amorphous oxide with a metal composition of In:Ga:Zn = 3:2:1, In atom (bonded to 5 O and 1 H; to 6 O without the defect; 2.01 Å from the defect) at an O vacancy holding one H (charge -1; as H on metal; the missing O was bonded to 3 In; nearest metals In at 1.9 Å, In at 2.0 Å, In at 2.4 Å, In at 3.0 Å and Ga at 3.5 Å) by DFT (r2SCAN) (remark: such values missed their lab check, which had only other elements; a learned potential made the glass; metals trap two of the electrons, and in HSE06 such forms are almost never as stable as charge +1) => ¹¹⁵In nuclear quadrupole coupling constant (C_Q) 252 MHz, electric-field-gradient (EFG) asymmetry η 0.64
Ta₃N₅ in the amorphous state, one Ar atom, energetically preferred site in one glass model, centered 0.3 Å from the nearest atom of the unperturbed network, closest approach Ar–Ta at 2.81 Å, guest at rest by r2SCAN+rVV10 (remark: a learned potential made the glass; bonds of the glass change) => harmonic wavenumber ν̃ of the highest-frequency guest mode in a rigid glass matrix 190 cm-1, 2nd highest harmonic normal-mode frequency of the gas species with the glass network fixed 170 cm-1, 3rd largest harmonic wavenumber of the guest species with the host immobilized 120 cm-1
OH-terminated amorphous InGaZnO₄ (6.9 OH nm⁻²), band of the antisymmetric Si-Cl stretch of Cl bonded to Si (2 modes per cell) at the reacting site after the step O-Si(SiCl3)Cl2* + H2O → O-Si(SiCl3)Cl(OH)* + HCl (earlier: Si2Cl6 binds at O-H and loses Cl as HCl; SiCl3 = trichlorosilyl), 1.2 nm² surface cell by DFT (PBEsol) (remark: one small patch, and a learned potential made the glass; another conformer than in r2SCAN+rVV10; the product may have lower forms) => average length of the bonds undergoing the stretching vibration 2.050 Å
ZnO (wurtzite), Na content 25% and In content 25% of cation sites, fully relaxed, one Zn₂₄Na₁₂In₁₂O₄₈ SQS, lowest unconstrained polarization switching pathway found for 48 f.u. by r2SCAN+rVV10 => transition-state volume per cation 25.26 Å3, axial ratio c/a of the saddle-point configuration 1.269, calculated VBM–CBM gap (at the transition state) 0.47 eV
sixfold-coordinated site on the α-AlF₃ (011̄2) surface, reaction Al* + 3 F* + 3 iPrOH(g) → Al vacancy + Al(OiPr)3(g) + 3 HF(g) at a top Al atom (originally bonded to 6 F), 1.92 nm² supercell by RPBE//r2SCAN+rVV10 (remark: r2SCAN+rVV10 missed its lab check on which materials etch) => overall reaction energy per removed atom 5.07 eV
Si dangling bond (backed by two C and one N) with an added S near the nitrided SiO₂/4H-SiC(112̄0) interface, interface 2, 0.7 Å inside the 4H-SiC by hybrid DFT (HSE06) (remark: one site in one model; this method missed its lab check) => isotropic hyperfine coupling constant A_iso of the 33S nucleus with the most spin density, charge state +1 12.5 MHz
gaseous Zr(NMe2)3(O2CH), name: tris(dimethylamido)(formato)zirconium by ωB97X-D3(BJ) => smallest N–Zr–O bond angle 90 deg, max. bond angle N-Zr-O 146 deg, O-Zr-O bond angle 57 deg
non-crystalline In-Ga oxide of metal composition In:Ga = 3:1, O atom (bonded to 3 In at 2.00 to 2.22 Å), undefected host, quenched structure no. 5 by HSE06 on r2SCAN geometries (remark: such values missed their lab check; a learned potential made the glass) => ¹⁷O quadrupolar coupling constant C_Q 5.30 MHz